Task: estimate the r²SCAN, with independent particles result for MnP-type CrP [Pnma] (gap: HSE06, wavelength: 193, period: 100, width: 30, height: 150).
Answer: film's refractive index n at 193 nm 2.51 and film's extinction coefficient k at 193 nm 2.89